Computed values

| Formula | System | Functional | Remark | (+2/+1) charge transition level above the a-In₂O₃ VBM [eV] |
|---|---|---|---|---|
| near-interface N_O plus F in an a-HfO₂/a-In₂O₃ stack | 0.6 Å from interface 1 on the amorphous In₂O₃ side | TASK | one site in one model; one charge is only metastable; the glass itself may hold the carrier; includes a wider rearrangement of the stack; its depth differs with its charge; the same calculation in HSE06 missed its lab check | 2.03 |